Calculated properties

We ran HSE06 on In<sub>3</sub>Ga<sub>3</sub>TeSe<sub>5</sub>Cl<sub>6</sub> (P1) and found that its calculated smallest valence-to-conduction band separation at the same k-point is 3.33 eV, its density is 3.74 g/cc and its energy above the lowest-energy combination of other phases is 14 meV atom⁻¹.

We ran HSE06 on Cs2AgF4 (Cmce) and found that its calculated smallest valence-to-conduction band separation at the same k-point is 2.88 eV.

When La<sub>3</sub>Y<sub>9</sub>Sc<sub>7</sub>Ga<sub>12</sub>SbO<sub>48</sub> (R3) is calculated with r2SCAN, the calculated smallest valence-to-conduction band separation at the same k-point is 2.03 eV.

We ran HSE06 on AlSiTe (R-3m) and found that its calculated smallest valence-to-conduction band separation at the same k-point is 1.88 eV.

We ran r2SCAN on Si<sub>11</sub>As<sub>4</sub> (F-43m) and found that its calculated smallest valence-to-conduction band separation at the same k-point is 0.90 eV.

When CaSn<sub>2</sub>N<sub>2</sub> (R-3m) is calculated with HSE06, the calculated smallest valence-to-conduction band separation at the same k-point is 2.07 eV.

We ran HSE06 on PbGeS<sub>2</sub> (P2<sub>1</sub>/c) and found that its calculated smallest valence-to-conduction band separation at the same k-point is 1.99 eV.

We ran r2SCAN+U on Ba₂CuTeO₆ (I4/mmm) and found that its calculated smallest valence-to-conduction band separation at the same k-point is 1.64 eV.